DFT results

| Crystal | Symmetry | System | expt. | Functional | Remark | Result |
|---|---|---|---|---|---|---|
| VZrBa2S6 | P-3m1, No. 164 | (11-20)-plane biaxial strain: -1.5% | - | CHGNet 0.3.0 (machine-learned potential) | - | cell volume per atom 24.6 Å³ per atom |
| Ge3Si5 | Pmm2 | - | - | GFN1-xTB (tight binding) | - | cell volume per atom 22.8 Å³ per atom |
| Nb4TaN5 | R-3m, No. 166 | - | - | SevenNet-0 (machine-learned potential) | - | cell volume per atom 11.2 Å³ per atom |
| Sr2SbCl | P3m1, No. 156 | in the unit cell of Ca2SbCl | - | PET-OMat-S (machine-learned potential) | without LO-TO splitting | highest-frequency Γ mode without LO–TO splitting 231 cm-1 |
| W3NbS7Se | P3m1, No. 156 | ε = +2% along [1-100], all other strain components zero | - | optB86b-vdW | - | average DOS within approximately ±0.4 eV of the Fermi level 0.192 states/eV per atom |
| ZnHg2Pd | Pmm2, No. 25 | - | - | PBE | - | average DOS within approximately ±0.2 eV of the Fermi level 0.372 states/eV per atom |
| cubic CaF2 | - | - | a = 5.464 Å (298 K), density 3.18 g/cm³ (cubic, 293 K) | PBEsol | - | lattice parameter a 5.426 Å; density 3.245 g/cm^3; mean nearest-neighbor separation 2.350 Å; minimum distance from F to its nearest neighbors 2.350 Å; maximum first-shell bond length around fluorine 2.350 Å |
| Si5GeN8 | Pm, No. 6 | (001)-plane biaxial strain: +1.5% | - | PBE | - | effective mass of electrons 0.45 mₑ |